Simulation summary

Q: What does SG4 give for a neutral vacant F site (site 2 of 2) in Rb2PdAgF6 (I4/mmm, no. 139) (30-site supercell)?
A: The density of states within about 0.4 eV of the Fermi energy is 0.239 states/eV per atom.

Task: estimate the TM result for a (0001)-oriented film of Co2Si3 (t ≈ 9 Å, outermost Si atoms replaced with Al).
Answer: work function Φ 3.98 eV

Task: estimate the r2SCAN+rVV10 result for a Sb dopant on a S site in Al2SSe2 (I41md, no. 109) (sublattice concentration 1/6).
Answer: total spin moment per cell 1 Bohr magnetons and largest local spin magnetic moment μ_spin 0.361 Bohr magnetons

Q: What does SOGGA give for a neutral Mg vacancy (8-fold site) in Mg4Cu5Zn (P4/mmm) (40-atom cell)?
A: The density of states within about 0.4 eV of the Fermi energy is 0.306 states/eV per atom.

Task: estimate the DFT-r2SCAN result for a Ti dopant on a Zr site (13-fold site) in Zr6FeSb2 (P-62m, no. 189) (dopant: Ti, 5.56%).
Answer: density of states within about 0.4 eV of the Fermi energy 0.923 states/eV per atom

Task: estimate the DFT-r2SCAN result for the Y2NiIn(110) surface (P4/mmm, no. 123) (thickness t = 4.8 Å).
Answer: work function Φ 3.14 eV

Task: estimate the DFT-PBEsol result for a neutral vacant Ga site in SrRh2Ga2 (I4/mmm, no. 139) (25-site supercell).
Answer: density of states within about 0.4 eV of the Fermi energy 0.382 states/eV per atom

Task: estimate the DFT-PBEsol result for a neutral vacant Ca site in Ca2Au4AgAl3 (P-4m2, no. 115) (30-atom cell, chemical potentials of the pure elements).
Answer: defect formation energy 3.25 eV